DFT results

formula & symmetry & method & frequency of the strongest IR mode [cm^-1] & integrated molar absorption coefficient of the strongest IR band [km/mol] & sum of infrared (IR) band intensities [km/mol] & highest polar LO phonon frequency [cm^-1] \\
\hline
MnTiO3 (manganese(II) titanate) & R3c & r2SCAN+U and HSE06 & 337 & 2249 & 7162 & 788 \\
MoF4 (molybdenum tetrafluoride) & P1 & r2SCAN+U+rVV10 and HSE06 & 425 & 403 & 1682 & 720 \\
Mg2Si2As3P & C2 & DFT (r2SCAN) & 452 & 582 & 2914 & 475 \\
TaS4 & C2/c & r2SCAN+rVV10 and r2SCAN & 288 & 53.5 & 218 & 525 \\
BiInS3 & P21/m & r2SCAN+rVV10 and r2SCAN & 124 & 1033 & 3359 & 307 \\
tetragonal barium tungstate & - & DFT (r2SCAN) & 811 & 1920 & 3492 & 901 \\
Li2B2S5 & Cmcm & DFT (r2SCAN) & 871 & 1476 & 3239 & 957 \\
Rb2ZnCl4 & Pnma & r2SCAN+rVV10 and r2SCAN & 297 & 118 & 657 & 328 \\
ZnFeCrO4 & Imma & r2SCAN+U and HSE06 & 448 & 1069 & 4952 & 676 \\
LiErSe2 & R-3m & DFT (r2SCAN) & 154 & 809 & 1562 & 319 \\
YPSe2S2 & P-1 & r2SCAN+rVV10 and r2SCAN & 588 & 443 & 1615 & 611 \\
Hf3TiS8 & R-3m & r2SCAN+rVV10 and r2SCAN & 134 & 6621 & 9934 & 345 \\
FeP2TeO8 & P-1 & r2SCAN+U and HSE06 & 958 & 1113 & 10179 & 1275 \\
MgZn2IrO6 & R3 & r2SCAN and HSE06 & 504 & 2303 & 11038 & 737 \\
2H-CuAlO2 & P63/mmc & DFT (r2SCAN) & 507 & 1632 & 2606 & 881 \\
SrPS4 & P-1 & r2SCAN+rVV10 and r2SCAN & 583 & 427 & 1697 & 637 \\
Mg(AsF6)2 (magnesium hexafluoroarsenate) & P-1 & r2SCAN+rVV10 and r2SCAN & 621 & 485 & 3418 & 794 \\
BaDyCuTe3 & Cmcm & r2SCAN+rVV10 and r2SCAN & 113 & 271 & 928 & 173 \\
Ba3Fe2RhO9 & P-3m1 & r2SCAN+U and HSE06 & 525 & 3946 & 21336 & 713 \\
Cs3MnBr5 & I4/mcm & r2SCAN+U+rVV10 and HSE06 & 228 & 184 & 538 & 251 \\
scheelite-type hafnium germanate & - & DFT (r2SCAN) & 692 & 1492 & 5052 & 830 \\
Ba3SrMg2Si4O14 & Cm & DFT (r2SCAN) & 974 & 2561 & 14233 & 1059 \\
Ba2CuZnO4 & P4/mmm & r2SCAN and HSE06 & 553 & 1020 & 3961 & 814 \\
NaTmS2 & R-3m & DFT (r2SCAN) & 191 & 1095 & 1436 & 314 \\